Computed values

Sc4IrCu2Al [R-3m], (10-10) surface, 5.3 Å film by DFT (PBEsol) -> near-Fermi-level density of states (DOS, window half-width ≈ 0.2 eV) 0.885 states/eV per atom
Mg3Y3PtSi2 [P-62m], (10-10) surface, 6.2 Å film by HSE06 hybrid DFT -> near-Fermi-level density of states (DOS, window half-width ≈ 0.2 eV) 0.296 states/eV per atom
ScHfCoZn [P4mm], (110) surface, 9.0 Å film by r2SCAN meta-GGA -> near-Fermi-level density of states (DOS, window half-width ≈ 0.2 eV) 0.635 states/eV per atom, spin polarization near the Fermi level 6.60 %, max. atomic spin moment ms 1.450 μB
Al₂CaPt, (11-20) surface slab, slab thickness of about 9 Å, indexed in the ordered cell, Al atoms nearest the surface replaced with In by DFT (PBEsol) -> near-Fermi-level density of states (DOS, window half-width ≈ 0.2 eV) 0.535 states/eV per atom
SrAg5In [I-4m2], (100) surface, 3.6 Å film by BEEF-vdW (remark: doubtful) -> near-Fermi-level density of states (DOS, window half-width ≈ 0.2 eV) 0.460 states/eV per atom
AuCuGa₂La [P4/nmm], (110) face, film thickness 8.7 Å by DFT (PBEsol) (remark: doubtful) -> near-Fermi-level density of states (DOS, window half-width ≈ 0.2 eV) 0.525 states/eV per atom
PdAuCuSn2, (11-20) film, about 9 Å thick (on the ordered crystal's own axes), with Sb for the outermost Sn by HSE06 hybrid DFT -> near-Fermi-level density of states (DOS, window half-width ≈ 0.2 eV) 0.246 states/eV per atom
ThCr2Si2-type As₂Rh₂Sr, (100) face, film thickness 8.1 Å by DFT-LDA -> near-Fermi-level density of states (DOS, window half-width ≈ 0.2 eV) 0.370 states/eV per atom
Al₂Ir₂NiZnZr₃ [Amm2] by BEEF-vdW -> near-Fermi-level density of states (DOS, window half-width ≈ 0.2 eV) 0.630 states/eV per atom
AuTi₂ [I4/mmm], (001) face, film thickness 5.6 Å by DFT (PBEsol) -> near-Fermi-level density of states (DOS, window half-width ≈ 0.2 eV) 2.442 states/eV per atom
TiTaFeCo [F-43m] by r²SCAN+rVV10 -> near-Fermi-level density of states (DOS, window half-width ≈ 0.2 eV) 0.594 states/eV per atom, Fermi velocity averaged over the Fermi surface 3.473 10⁵ m/s, spin polarization near the Fermi level 64.19 %, max. atomic spin moment ms 1.421 μB
Mo₂V₇ [C2/m] by HISS -> near-Fermi-level density of states (DOS, window half-width ≈ 0.2 eV) 1.010 states/eV per atom
Ta8Ru [I4/mmm], (110) surface, 20.7 Å film by HSE06 hybrid DFT -> near-Fermi-level density of states (DOS, window half-width ≈ 0.2 eV) 0.719 states/eV per atom
ErZn, (110) surface slab, ~7 Å thick by r2SCAN meta-GGA -> near-Fermi-level density of states (DOS, window half-width ≈ 0.2 eV) 1.861 states/eV per atom, spin polarization near the Fermi level -61.54 %, max. atomic spin moment ms 2.918 μB
AgScSn [P6₃mc] by DFT-LDA -> near-Fermi-level density of states (DOS, window half-width ≈ 0.2 eV) 0.243 states/eV per atom
Br₄Cs₂F₂Ta [C2/m] by WC -> near-Fermi-level density of states (DOS, window half-width ≈ 0.2 eV) 0.513 states/eV per atom
C₂PSnTa₄, (11-20) surface slab, slab thickness of about 8 Å, indexed in the ordered cell, Sn atoms nearest the surface replaced with Ge by optB88-vdW -> near-Fermi-level density of states (DOS, window half-width ≈ 0.2 eV) 0.587 states/eV per atom
Mo₄V [C2/m], (001) face, film thickness 5.3 Å by WC -> near-Fermi-level density of states (DOS, window half-width ≈ 0.2 eV) 0.992 states/eV per atom
NiRh₃Ru₄ [P-6m2], (11-20) face, film thickness 6.7 Å by DFT (PBEsol) -> near-Fermi-level density of states (DOS, window half-width ≈ 0.2 eV) 1.490 states/eV per atom, spin polarization near the Fermi level -9.30 %, max. atomic spin moment ms 0.581 μB
IrYZn [Cmcm] by r²SCAN+SOC -> near-Fermi-level density of states (DOS, window half-width ≈ 0.2 eV) 0.465 states/eV per atom
V4Pd5, (001) film, about 7 Å thick, with Ag for the outermost Pd by HSE06 hybrid DFT -> near-Fermi-level density of states (DOS, window half-width ≈ 0.2 eV) 0.433 states/eV per atom
NbSeTe [R3m], atomically thin sheet, layer number N = 1 by rVV10 -> near-Fermi-level density of states (DOS, window half-width ≈ 0.2 eV) 1.077 states/eV per atom
MoRu₃Si₂ [P4/mmm], (101) face, film thickness 11.0 Å by r²SCAN+rVV10 -> near-Fermi-level density of states (DOS, window half-width ≈ 0.2 eV) 0.563 states/eV per atom
In₃Ir₂ [P-3m1], (0001) face, film thickness 11.0 Å by r2SCAN meta-GGA -> near-Fermi-level density of states (DOS, window half-width ≈ 0.2 eV) 0.528 states/eV per atom